Q: What does r2SCAN+rVV10 give for rhombohedral Ge2Te3 (R-3)?
A: The density ρ is 5.17 g/cm³, the energy above the convex hull of competing phases is 2 meV atom⁻¹ and the E_coh is 3.18 eV atom⁻¹.

Q: What does DFT (r2SCAN) give for hexagonal Zr2ZnN (P6_3/mmc)?
A: The density ρ is 6.67 g/cm³, the energy above the convex hull of competing phases is 113 meV atom⁻¹, the E_coh is 5.47 eV atom⁻¹ and the DOS at the Fermi level is 0.38 per eV per atom.

Task: estimate the r2SCAN+rVV10 result for tetragonal CuIn7Ga8Sb16 (I-42m).
Answer: density ρ 5.70 g/cm³, energy above the convex hull of competing phases 43 meV atom⁻¹, E_coh 3.01 eV atom⁻¹ and DOS at the Fermi level 0.17 per eV per atom

Task: estimate the DFT (r2SCAN) result for L10 CrPt.
Answer: density ρ 14.36 g/cm³, energy above the convex hull of competing phases -113 meV atom⁻¹, E_coh 5.06 eV atom⁻¹ and DOS at the Fermi level 0.55 per eV per atom

Q: What does DFT (r2SCAN) give for ThOs2SiC (Cmcm)?
A: The density ρ is 13.59 g/cm³, the energy above the convex hull of competing phases is -52 meV atom⁻¹, the E_coh is 7.48 eV atom⁻¹ and the DOS at the Fermi level is 0.34 per eV per atom.

Q: What does DFT (PBEsol) give for rhombohedral SrNi4As2 (R-3m)?
A: The density ρ is 7.38 g/cm³, the energy above the convex hull of competing phases is 26 meV atom⁻¹ and the DOS at the Fermi level is 0.66 per eV per atom.

Task: estimate the DFT (r2SCAN) result for triclinic Ag2Al2Sn2Se7 (P1) (no spin).
Answer: density ρ 4.77 g/cm³ and E_coh 3.37 eV atom⁻¹

Task: estimate the DFT (r2SCAN) result for rhombohedral Zr4C3N (R-3m).
Answer: density ρ 6.70 g/cm³, energy above the convex hull of competing phases 7 meV atom⁻¹, E_coh 7.57 eV atom⁻¹ and DOS at the Fermi level 0.14 per eV per atom